Computed values

Si-I, V(Si)–H(i) pair, charge 0, Cs symmetry by r2SCAN -> bond length H-Si (at the defect, 64-site cell, one k-point) 1.491 Å, net spin moment 1 μB